| formula | case | functional | remark | result |
|---|---|---|---|---|
| the reaction Ru(acac)3* → Ru(CH3C(O)CHC(CH2)O)(acac)2* + H* on Ru(10-15) precovered with 4.1 CH3 per nm² | 1.69 nm² cell, acac: acetylacetonate | harmonic transition-state theory on optB88-vdW//rev-vdW-DF2 | the same calculation in rev-vdW-DF2 missed its lab check on clean surfaces' barriers; may be too fast, as any rise to the separated fragments isn't counted | decadic logarithm of the forward rate coefficient in s⁻¹ at 200 °C 3.5; decadic logarithm of the forward rate coefficient in s⁻¹ at 300 °C 5.0; decadic logarithm of the forward rate coefficient in s⁻¹ at 400 °C 6.1 |
| CH3CH2I(a) → CH3CHI(a) + H(a) on the Rh(111) surface with a preadsorbed chlorine density of 6.0 atoms/nm² | 1.01 nm² surface supercell | harmonic transition-state theory on optB88-vdW//rev-vdW-DF2 | the same calculation in rev-vdW-DF2 missed its lab check on clean surfaces' barriers | decadic logarithm of the forward rate coefficient in s⁻¹ at 200 °C 2.2; decadic logarithm of the forward rate coefficient in s⁻¹ at 300 °C 4.0; decadic logarithm of the forward rate coefficient in s⁻¹ at 400 °C 5.2; log10 of the reverse rate constant in s⁻¹ at 300 °C, per site at unit coverages 7.5 |